[r²SCAN] Cs2Cu2SnO4 (C2/c): elastic shear modulus = 6 GPa, Young's modulus = 16 GPa
[r²SCAN] ScZr6Sn2N6 (R-3m): elastic shear modulus = 101 GPa, Young's modulus = 254 GPa
[r²SCAN] Nb3Sc6C8 (P1): elastic shear modulus = 132 GPa, Young's modulus = 315 GPa
[r²SCAN] AlZr2N (Pmmn): elastic shear modulus = 100 GPa, Young's modulus = 248 GPa
[r²SCAN] HgAl2S4 (Fd-3m): elastic shear modulus = 35 GPa, Young's modulus = 93 GPa
[r²SCAN+rVV10] AlBe2SbTe2 (Cmc21): elastic shear modulus = 37 GPa, Young's modulus = 92 GPa
[r²SCAN+rVV10] La2BaSe4 (I-42d): elastic shear modulus = 32 GPa, Young's modulus = 80 GPa
[r²SCAN] Bi6Au11ReSb12Te6 (P-3): elastic shear modulus = 22 GPa, Young's modulus = 60 GPa